Simulation summary

formula, space group, theory, result
CaPd5Ge2, I4/mmm, DFT (r2SCAN), density 9.17 g/cm³; energy above the lowest-energy combination of other phases 176 meV per atom; atomisation energy per atom 4.27 eV per atom; total DOS at the Fermi energy 0.37 per eV per atom
NaNiPt2O6, C2/m, DFT (r2SCAN), formation enthalpy -0.97 eV per atom